Computed values

[DFT-PBEsol] Mn substituting for Ir at the Σ5 (310)[001] symmetric tilt grain boundary in IrAl with the CsCl structure, solute coverage of one atom per 0.85 nm² (remark: not checked against measurements): Rice-Wang ΔW_sep per solute, most favorable free-surface site on either side of the fracture (< 0 embrittling) = -0.49 eV
[ωB97M-V//ωB97X-D3(BJ)] the gas-phase dissociation MgClBr⁻ → MgBr⁻ + Cl (remark: not checked against measurements): fragmentation energy at 0 K = 4.08 eV
[LAK on r2SCAN geometries] low-density a-InGaZnO4 (ρ = 5.24 g/cm³), O atom (bonded to 2 In and 2 Zn; 3.00 Å from the defect) at an O vacancy holding one H (charge -1; as H on metal; the missing O was bonded to 1 In, 1 Ga and 1 Zn; nearest metals In at 1.5 Å, Ga at 1.7 Å, Zn at 1.9 Å, Zn at 3.4 Å and Zn at 3.4 Å) (remark: such values missed their lab check; a learned potential made the glass; metals trap two of the electrons, and in HSE06 such forms are almost never as stable as charge +1; the sign means little, as η is near 1): ¹⁷O NMR quadrupolar coupling parameter C_Q = 3.67 MHz
[DFT-r2SCAN] diamond cubic elemental silicon, N interstitial defect, charge 0, Cs symmetry, local vibrational mode: the 4th highest of 4, mostly of atoms other than the defect's N: harmonic vibrational wavenumber = 525 cm⁻¹
[LDA on r2SCAN+rVV10 geometries] M-phase (P21/c) ZrO2 (-111) film with 5 layers of metal ions and vacuum on both sides, with 6 adsorbed H2O per face in a 44 Å² surface unit cell (remark: the same calculation in r2SCAN+rVV10 missed its lab check): surface formation energy (mean of both faces, relative to the crystal and free H2O at 0 K) = -1.51 J m-2, total-energy change on adsorption per H2O added to the pristine slab (negative if stabilizing) = -1.293 eV
[r2SCAN+rVV10] antipolar orthorhombic (Pbca) HfO2 with Mn on 9.38% of the cation sites and compensating vacancies on 4.69% of the O sites, stress-free, one quasi-random Hf29Mn3O61 cell: average Bader charge per Mn atom = 1.52 e, average Bader charge per Hf atom = 2.72 e, average Bader charge per O atom = -1.37 e
[rev-vdW-DF2//r2SCAN+rVV10] gaseous GaF2(OCH3) (remark: only r2SCAN+rVV10 has a lab check's verdict): dimer formation energy from two monomers per dimer, negative if bound = -2.17 eV
[r2SCAN+rVV10] methylated amorphous SiO2 (a model of SiOCH), with 2.8 Si-CH3 and 1.4 OH per nm², reaction Mo(PhEt)2 → Mo(PhEt)* + PhEt (Mo(PhEt)2 = bis(ethylbenzene)molybdenum), 1.45 nm² cell (remark: not checked against measurements; one patch of a glass that a learned potential made; the slab may have a lower form): reaction energy from the separated reactants to the adsorbed products = 1.47 eV, reaction energy to the fully separated products, referenced to the separated reactants = 2.22 eV, gaseous product desorption energy = 0.75 eV
[r2SCAN on HSE06 geometries] β-Si3N4 [P63/m], P on Si's site next to a vacancy of N, charge +1, spin 1/2, on the N site with 3 Si at a mean 1.74 Å, about C1 symmetry, nucleus: P with 3 N at 1.68 Å, part of the defect and with the most spin (remark: this charge is never the stable one): atomic spin population (Voronoi partitioning) = 0.284 electrons
[ωB97M-V//ωB97X-D3(BJ)] the gas-phase dissociation guan⁻ → (CH3)2NC(N)NCH(CH3)2 + iPr⁻, parent molecule: the neutral radical of the N,N'-diisopropyl-2-dimethylamidoguanidinato ligand (remark: not checked against measurements): fragmentation energy at 0 K = 5.40 eV
[RPBE on r2SCAN+rVV10 geometries] Ta/InSe monolayer with one upper-face Se monovacancy (one Ta atom, no substrate) (remark: the same calculation in r2SCAN+rVV10 missed its lab check; may not be converged): energy at the penetration transition state, referenced to the free atom = -3.36 eV, energy of the penetration transition state referenced to the adatom on the pristine sheet = 0.94 eV
[DFT-HSE06] beta-gallium sesquioxide [No. 12], interstitial O, charge -1, spin 1/2, about Ci symmetry, nucleus: Ga with 4 O at 1.81 to 1.86 Å, 6.06 Å from the atom with the most spin, mean of 2 alike (remark: this charge is never the stable one; the isotropic part lacks core polarization): ⁶⁹Ga isotropic hyperfine coupling = 4.48 MHz, ⁶⁹Ga anisotropic hyperfine parameter b (A∥ = a + 2b) = 0.53 MHz